First-principles data

* La2YAlO (space group P4/mmm): r2SCAN perceptual lightness L* 81, color coordinate a* 3, color parameter b* 4, CIELAB chroma C* 5